DFT results

With PBE, we obtain for Al₅GaAs₆ (Pmm2) a calculated band gap of 1.41 eV.